Computed values

Within r2SCAN+rVV10, a Si atom (bonded to 2 H and I, and to Si of the surface) of intact adsorbed SiH2I2 on clean NiSi(010) (Pnma setting, b the shortest axis) (coverage 0.89 per nm²) (remark: the thin slab distorts; the surface is metastable, as it has a lower form; partly dissociated, with a bond stretched by over 18%; at best metastable, as a reacted form is lower) is found to have a Si-H bond length (min) of 1.48 Å, a longest Si–H bond length of 1.49 Å, a length of the Si–I bond of 2.73 Å, a silicon–silicon bond length to the surface of 2.38 Å and a perpendicular height above the outermost heavy atom of the adsorbate-free substrate of 2.2 Å.